DFT results

With DFT (r2SCAN), we obtain for an H atom (neighbours Ga at 1.63 Å (which has 3 O), Zn at 2.02 Å (4 O), In at 2.19 Å (5 O); nearest O at 2.54 and 2.63 Å) at an O vacancy holding one H (charge 0; as H on metal; the missing O was bonded to 2 In, 1 Ga and 1 Zn; nearest metals Ga at 1.8 Å, Zn at 1.8 Å, In at 2.3 Å, In at 3.5 Å and In at 3.6 Å) in a-InGaZnO4 obtained at a quenching rate of 270 K ps⁻¹ (remark: not checked against measurements; a learned potential made the glass; this form is never the stable one in HSE06) an isotropic part of the ¹H hyperfine tensor of 8.5 MHz, a weakest principal hyperfine coupling to the hydrogen-1 nucleus of 7.3 MHz, a ¹H hyperfine interaction along the principal axis of second-strongest coupling of 7.8 MHz and a ¹H hyperfine coupling tensor principal component (largest in magnitude) of 10.4 MHz.